Calculated properties

monoclinic Li₂HgHF₆ [C2/m], (100) surface, d_slab = 8.4 Å / r2SCAN / electronic DOS in a window of about ±0.2 eV centered on the Fermi energy 0.366 states/eV per atom